First-principles data

## monoclinic hafnium oxide (space group P2$_1$/c), interstitial cobalt atom, charge +2, spin 1/2, about Ci symmetry, nucleus: Hf with 7 O at 2.02 to 2.27 Å, 3.29 Å from the atom with the most spin, mean of 2 alike
PBEsol on HSE06 geometries results
remark: hardly checked against measurements for such a metal; the isotropic part lacks core polarization
Hf-177 isotropic HFCC: 4.11 MHz
axial hyperfine constant b of hafnium-177 with A∥ = a + 2b: 0.36 MHz